Computed values

Calculations on an O atom (bonded to 2 In and 1 Ga at 1.92 to 2.07 Å) in amorphous phase of In-Ga-Zn-O with 4:1:1 cation stoichiometry (sample 4, generated by quenching, no defect introduced) with LAK on r2SCAN geometries (remark: such values missed their lab check; a learned potential made the glass) yield a quadrupole coupling C_Q of ¹⁷O of 4.07 MHz.

With scalar-relativistic r2SCAN, we obtain for the Na–Ta pair (neutral atoms, isolated) (interaction energy as a fraction of the bare internuclear repulsion, lowest state identified) (remark: not checked against measurements; lacks spin-orbit coupling, which matters here) a screening function (0.9 Å apart) of 0.0109, a screening function (1 Å apart) of 0.00801, a screening function (1.1 Å apart) of 0.00593, a screening function (1.2 Å apart) of 0.00426, a screening function (1.3 Å apart) of 0.00303 and a screening function (1.4 Å apart) of 0.00217.

With PBE0-D3(BJ)//ωB97X-D3(BJ), we obtain for the gas-phase ligand exchange Ga(C2H5)3 + AlH3 → GaH(C2H5)2 + AlH2(C2H5) (remark: not checked against measurements) a reaction enthalpy at 298 K of -10.0 kJ/mol.

Calculations on the Br–Sb pair (neutral atoms, isolated) (lowest potential curve found, separated-atom asymptote set to zero) with scalar-relativistic CCSD(T) (remark: not checked against measurements) yield an interaction energy (1.6 Å apart) of 17.62 eV, an interaction energy (1.8 Å apart) of 5.899 eV, an interaction energy (2 Å apart) of 0.535 eV, an interaction energy (2.2 Å apart) of -1.708 eV and an interaction energy (2.4 Å apart) of -2.440 eV.

Calculations on a Ga atom (bonded to 4 O; 3.97 Å from the defect) at interstitial H (charge -1; as a hydroxyl; nearest metals Ga at 2.4 Å, Ga at 2.5 Å, In at 2.6 Å, Ga at 2.7 Å and In at 2.9 Å) in amorphous In-Ga-Zn oxide (In:Ga:Zn = 1:4:1) with DFT-r2SCAN (remark: such values missed their lab check; a learned potential made the glass; metals trap two of the electrons, and in HSE06 such forms are almost never as stable as charge +1; includes a lasting rearrangement of the glass) yield a quadrupole coupling C_Q of ⁷¹Ga of 16.3 MHz and a field-gradient asymmetry η of 0.73.

With r2SCAN+rVV10, we obtain for the reaction C4H4N* + H* → pyrrole at a full inhibitor layer of pyrrole (bound by pyrrole + OH* → C4H4N* + H2O; 3.3 per nm²) on OH-terminated amorphous HfO2 (6.7 OH nm⁻²) (1.19 nm² supercell) (remark: one patch of a glass that a learned potential made) a Bader charge of the reacting Hf atom at the transition state of 2.66 e, a Bader charge of the reacting O atom at the transition state of -1.34 e, a Bader charge of the reacting H atom at the transition state of 0.57 e and a Bader charge of the reacting N atom at the transition state of -1.38 e.

With RPBE, we obtain for Rh5 Y1 in P6/mmm (remark: not checked against measurements; the lattice has imaginary phonons at 295 K in one or more functionals) a Fermi surface area summed over both spins of 41.2 Å⁻², a mean Fermi velocity of 3.94 ×10⁵ m/s and a density of states at the Fermi level of 1.33 states/(eV atom).

With rev-vdW-DF2//r2SCAN+rVV10, we obtain for the removal of one surface atom as NiI(g) on I-adsorbed NiSi(010) (10.6 atoms/nm² on the bare surface, Pnma setting with b shortest) (1.13 nm² surface cell) (remark: not checked against measurements; a rebuilt layer, which a real surface needn't reach; an upper bound; the starting surface has a lower form) a removal energy (at the easiest site found, with any ligands taken from the surface) of 4.23 eV.

With PBE0-D3(BJ)//ωB97X-D3(BJ), we obtain for the gas-phase dissociative ionization e⁻ + α-terpinene → C10H15⁺ (SMILES C[C](C)C1=CC=C(C)CC1) + H + 2 e⁻ (parent molecule: 1-isopropyl-4-methyl-1,3-cyclohexadiene) a thermochemical threshold energy at 0 K of 9.13 eV.

With DFT (LDA), we obtain for wurtzite GaN with Lu on 16.7% of the cation sites ((0001) film at 0% biaxial strain, one quasi-random Ga40Lu8N48 cell, lowest unconstrained path found for polarization reversal in 48 formula units) (remark: not checked against measurements) a switching barrier of 101.7 meV per formula unit.

With RPBE//rev-vdW-DF2, we obtain for BH2N(C(CH3)(NCH3))(CH3) adsorbed on Ru(0001) (remark: the same calculation in rev-vdW-DF2 missed its lab check on binding energies) a harmonic free energy of adsorption at 10 Pa (200 °C) of 0.24 eV, a harmonic free energy of adsorption at 10 Pa (300 °C) of 0.58 eV and a harmonic free energy of adsorption at 10 Pa (400 °C) of 0.92 eV.

With B2GP-PLYP-D3(BJ)//ωB97X-D3(BJ), we obtain for the gas-phase dissociative electron attachment e⁻ + SiH2(nBu) → SiH(nBu)⁻ + H (remark: not checked against measurements) a thermochemical threshold energy at 0 K of 2.14 eV.

Calculations on the reaction RuH2(PF3)2* → RuH2(PF3)* + PF3* on Al-terminated RuAl(100) with harmonic transition-state theory on rev-vdW-DF2 (remark: this method missed its lab check on barriers; an adsorbate has partly split) yield a log10 of the backward rate constant in s⁻¹ (300 °C, per site at unit coverages) of -0.3.

Calculations on gaseous RuF2(NH2)⁺ (triplet, cation of: amidodifluororuthenium) with ωB97X-D3(BJ) yield a zero-point energy of 0.851 eV, a lowest harmonic wavenumber of 162 cm-1 and a highest harmonic wavenumber of 3563 cm-1.

With LAK on r2SCAN geometries, we obtain for an O atom (bonded to 1 In and 3 Zn; 3.01 Å from the defect) at an O vacancy holding two H (charge +2; as one H on metal and a hydroxyl; the missing O was bonded to 3 In and 1 Ga; nearest metals In at 2.1 Å, In at 2.2 Å, Ga at 2.3 Å, In at 2.4 Å and Ga at 3.4 Å) in glassy InGaZnO4 (remark: such values missed their lab check; a learned potential made the glass) a quadrupole coupling C_Q of ¹⁷O of 0.96 MHz.

With RPBE on rescaled r2SCAN geometries, we obtain for a free-standing [111] NW (diameter 0.57 nm) of Ta in Im-3m (4 atoms per unit cell) (remark: partly reconstructed from the ideal cut) a largest atomic magnetic moment of 0.21 μB, a lowest atomic magnetic moment (negative if opposed to the largest) of 0.06 μB and a net sum of the atomic magnetic moments (per 4-atom cell) of 0.54 μB.

Calculations on Mg-substituted wurtzite ZnO (16.7% cation-site substitution) ((0001) film, equibiaxial strain -3%, one SQS realization (Zn40Mg8O48), lowest unconstrained path found for polarization switching in 48 f.u.) with r2SCAN+rVV10 (remark: not checked against measurements) yield a switching barrier of 75.0 meV per formula unit.

Calculations on the gas-phase reaction MoOCl4 + SiF(OSiH3)3 → MoOCl3F + SiCl(OSiH3)3 (second reactant: a molecular model of a fluoride; surface modeled: silica) with PBE0-D3(BJ)//ωB97X-D3(BJ) (remark: not checked against measurements) yield a reaction enthalpy at 298 K of 38.7 kJ/mol.

Calculations on La in place of Hf in a stack of (010) monoclinic HfO2 between (111) Pt electrodes (2.3 Å off the electrode's outermost plane at interface 1, site: 7 O, 9.4×10¹³ per cm²) with DFT-PBEsol (remark: one site in one model; includes another atom's leaving its site) yield a number of Bader electrons that the electrode gains from the defect of -0.49 and a Bader charge of the La atom of 1.95 e.

With r2SCAN+rVV10, we obtain for the reaction O-[C3H9Si]* + GaMe3 → O-GaMe2* + [C3H9Si]Me (GaMe3 = trimethylgallium) at a full inhibitor layer of (dimethylamino)trimethylsilane (bound by SiMe3(NMe2) + H* → SiC3H9* + C2H7N; 2.7 per nm²), less one molecule per cell, on OH-terminated amorphous Al2O3 (7.2 OH nm⁻²) (1.11 nm² supercell) (remark: an unconfirmed saddle; one patch of a glass that a learned potential made; the slab has a lower form) a Bader charge of the reacting O atom at the transition state of -1.61 e, a Bader charge of the reacting Si atom at the transition state of 2.94 e, a Bader charge of the reacting Ga atom at the transition state of 1.48 e and a Bader charge of the reacting C atom at the transition state of -0.62 e.

With binary-encounter-Bethe (BEB) theory on Hartree-Fock orbitals with an ωB97M-V threshold, we obtain for gaseous TaH2 (name: tantalum dihydride) (remark: not checked against measurements; Hartree-Fock's electronic state may differ from DFT's; a ground state's spin is unsure) a total electron-impact ionization cross section at 8 eV of 0.0790 Å², a total electron-impact ionization cross section at 10 eV of 0.596 Å², a total electron-impact ionization cross section at 12 eV of 1.35 Å², a total electron-impact ionization cross section at 15 eV of 2.79 Å², a total electron-impact ionization cross section at 20 eV of 4.59 Å² and a total electron-impact ionization cross section at 30 eV of 6.38 Å².

Calculations on gaseous WO(OEt)2 (name: diethoxooxotungsten) with ωB97M-V//ωB97X-D3(BJ) (remark: not checked against measurements) yield an adiabatic ionization energy of 7.18 eV.

Calculations on CH3NH2_ads on molybdenum (321) with optB88-vdW//rev-vdW-DF2 (remark: the same calculation in rev-vdW-DF2 missed its lab check) yield an adsorption energy (negative if bound) of -1.39 eV and a formation energy (against CH4(g), NH3(g) and H2(g)) of -0.36 eV.

With DFT-r2SCAN, we obtain for Al1 N1 in P63mc (wurtzite-type, sheared along [11-2-3] on (11-22) with the remaining stresses relaxed to zero) (remark: this method missed its lab check) an ideal shear strength (first peak of the true stress) of 13.8 GPa and a ratio of the ideal strength to the shear modulus of 0.098.